Computed values

Within DFT-HSE06, orthorhombic magnesium aluminate (MgAl2O4) in Imma (nonmagnetic calculation) is found to have a computed band gap of 6.67 eV.

Sr4BiO7 in P21 was studied in DFT-r2SCAN, where its computed band gap equals 1.14 eV.

Within DFT-HSE06, monoclinic F2 Na15 O18 Re1 Sn4 in P2 is found to have a computed band gap of 1.62 eV.

Ca4MgIr3O14 in R-3m was studied in DFT-r2SCAN, where its computed band gap equals 0.00 eV.

BaSrTc2O6 in P63/mmc was studied in DFT-HSE06, where its computed band gap equals 2.80 eV.

Within DFT-HSE06, monoclinic Cu1 Mn4 Sb1 Te3 in Cm is found to have a computed band gap of 1.44 eV.

Within an optimally tuned hybrid with spin-orbit coupling, BaYAgTe3 in Cmcm is found to have a computed band gap of 1.45 eV.

triclinic F15 H2 N1 O1 Rb4 Ti2 in P1 was studied in GW (G0W0@r2SCAN), where its computed band gap equals 7.39 eV.

Within r2SCAN+U, orthorhombic Ge1 O2 Ti1 in Cmmm is found to have a computed band gap of 0.00 eV.

cubic Al1 Mn1 Mo1 Ti1 in F-43m was studied in DFT-r2SCAN, where its computed band gap equals 0.00 eV.

rhombohedral Co2 Ga3 Ge2 Mn1 in R-3m was studied in DFT-r2SCAN, where its computed band gap equals 0.00 eV.

Within DFT-HSE06, tetragonal Na2 O4 Sn1 Zn1 in I-42m is found to have a computed band gap of 3.25 eV.

orthorhombic O5 V1 Zn3 in Pmn21 was studied in r2SCAN+U+rVV10, where its computed band gap equals 0.42 eV.

Within DFT-r2SCAN, tetragonal Ru2 Sc1 Si2 in I4/mmm is found to have a computed band gap of 0.00 eV.

Within r2SCAN+rVV10, triclinic Mo1 Se3 Y1 in P-1 is found to have a computed band gap of 0.00 eV.

tetragonal Ni1 Ti1 W2 in P4/nmm was studied in DFT-r2SCAN, where its computed band gap equals 0.00 eV.